Computed values

- Al2Y (I4/mmm): LDA density of states within about 0.2 eV of the Fermi level 0.687 states/eV per atom, mean Fermi velocity 5.293 10⁵ m/s
- In4SSe (C2/m), under biaxial strain of +2% in the (001) plane: vdW-DF-cx density of states within about 0.2 eV of the Fermi level 0.283 states/eV per atom, energy relative to the unstrained cell 1.863 meV/atom, mean in-plane stress, positive in tension 0.520 GPa
- BaZn2AgGe (I4mm): HSE06 density of states within about 0.2 eV of the Fermi level 0.331 states/eV per atom
- NiCu2 (I4/mmm), on the lattice of NiAu2: BEEF-vdW (remark: doubtful: the average over energy may be far from the value at the Fermi level itself, and can even change the other way) density of states within about 0.2 eV of the Fermi level 1.019 states/eV per atom, mean Fermi velocity 2.782 10⁵ m/s
- V2CuGa (P4/mmm): LDA (VWN) density of states within about 0.2 eV of the Fermi level 0.918 states/eV per atom, mean Fermi velocity 3.049 10⁵ m/s
- B19 WIr: r²SCAN+SOC density of states within about 0.2 eV of the Fermi level 0.597 states/eV per atom, mean Fermi velocity 5.398 10⁵ m/s
- Ta2WCN2 (Pm): HSE06 density of states within about 0.2 eV of the Fermi level 0.093 states/eV per atom
- HfTa2W3 (P-3m1): SCAN+rVV10 density of states within about 0.2 eV of the Fermi level 0.952 states/eV per atom
- NbAu4 (I4/m), -0.8% uniaxial strain along [001]: TM density of states within about 0.2 eV of the Fermi level 0.964 states/eV per atom, energy relative to the unstrained cell 0.306 meV/atom, uniaxial stress, positive in tension -0.517 GPa
- Y2Sc2Si2N (I4/mmm), on the lattice of Y2Sc2Ge2N: HSE06 density of states within about 0.2 eV of the Fermi level 0.590 states/eV per atom
- RuNi2Ag (R-3m), lattice fixed to that of CoNi2Ag: HSE06 density of states within about 0.2 eV of the Fermi level 0.593 states/eV per atom, mean Fermi velocity 5.400 10⁵ m/s
- Bi3GaP4 (Pm), lattice fixed to that of In3GaP4: PBEsol density of states within about 0.2 eV of the Fermi level 0.350 states/eV per atom
- YZrLi2 (Fm-3m): r²SCAN+D3(BJ)-ATM density of states within about 0.2 eV of the Fermi level 1.242 states/eV per atom, mean Fermi velocity 2.457 10⁵ m/s
- Ta4Nb3Ti (P4/mmm): HSE06 density of states within about 0.2 eV of the Fermi level 1.310 states/eV per atom
- CoPt8 (I4/mmm): TM density of states within about 0.2 eV of the Fermi level 1.133 states/eV per atom, spin polarisation near the Fermi level -15.48 %, largest spin moment on one atom 2.173 μB
- B32 LiAl: HSE06 (remark: doubtful: the k-mesh, or the interpolation on it, may be too coarse) density of states within about 0.2 eV of the Fermi level 0.123 states/eV per atom